Computed values

compound, space group, functional, remark, top zone-centre optical mode [1/cm]
Sn3Pb5O12, #1, DFT-r2SCAN, without LO-TO splitting, 625